DFT results

PBEsol run on Si2N2O [Cmc2_1], Ni_i migration, path: the lowest for long-range travel along one line, charge +1 (remark: not checked against measurements) finished: migration barrier = 0.25 eV
RPBE run on diffusion of the pair of substitutional Mg and a vacancy on Al sites along the Σ5 (310)[001] symmetric tilt grain boundary in L12 Al3Sc (remark: not checked against measurements) finished: migration barrier (along [001]) = 1.19 eV, migration barrier (along [1-30]) = 2.05 eV, migration barrier in the easiest direction minus the bulk's = 0.24 eV, migration barrier in the easiest direction minus the bulk's, plus the segregation energy = -0.94 eV
r2SCAN run on Mo [Im-3m], Cd migration by the vacancy mechanism, on Mo's site, paired with a vacancy of Mo (remark: not checked against measurements) finished: migration barrier (in all three dimensions) = 1.47 eV, top of the highest hop in which the guest moves (above the lowest guest-vacancy pair) = 0.54 eV, solute-vacancy binding energy (positive if they attract) = 0.54 eV
optB86b-vdW on r2SCAN geometries run on Ta2AlC [P63/mmc], Zn migration by the vacancy mechanism, on Al's site, paired with a vacancy of Al (remark: not checked against measurements; activation energies built on it missed their lab check) finished: migration barrier (within the (001) plane) = 0.65 eV, top of the highest hop in which the guest moves (above the lowest guest-vacancy pair) = 0.56 eV
PBEsol on r2SCAN geometries run on W2C [P-31m], vacancy-assisted platinum migration, W-site substitutional–vacancy pair, vacancy also on the W site (remark: not checked against measurements; activation energies built on it missed their lab check) finished: migration barrier (in all three dimensions) = 2.96 eV
r2SCAN run on Ni2Si [Pnma], Fe migration by the vacancy mechanism, on Ni's site, paired with a vacancy of Ni, axes b < a < c (remark: not checked against measurements; activation energies built on it missed their lab check) finished: migration barrier (along [010]) = 1.31 eV, upper bound on the migration barrier (within the (100) plane) = 1.42 eV, upper bound on the migration barrier (in all three dimensions) = 1.75 eV, top of the highest hop in which the guest moves (above the lowest guest-vacancy pair) = 1.18 eV
r2SCAN run on RuTi [Pm-3m], Mg migration by the vacancy mechanism, on Ru's site, paired with a vacancy of Ru (remark: not checked against measurements; an upper bound; activation energies built on it missed their lab check) finished: migration barrier (in all three dimensions) = 4.31 eV, top of the highest hop in which the guest moves (above the lowest guest-vacancy pair) = 3.48 eV
RPBE on r2SCAN geometries run on HfN [Fm-3m], vacancy-assisted bismuth migration, Hf-site substitutional–vacancy pair, vacancy also on the Hf site (remark: not checked against measurements; activation energies built on it missed their lab check) finished: migration barrier (in all three dimensions) = 4.17 eV, top of the highest hop in which the guest moves (above the lowest guest-vacancy pair) = 1.73 eV